According to DFT (PBEsol), In2Ga4ScAlSe12 [P1] (+1.5% biaxial strain in the (010) plane) has a cell parameter a of 7.904 Å, a b lattice parameter of 8.312 Å, a lattice parameter c of 8.619 Å, a volumetric mass density of 5.351 g/cm³, a mean NN distance of 2.506 Å and a minimum first-shell coordination distance d_min of Ga of 2.433 Å.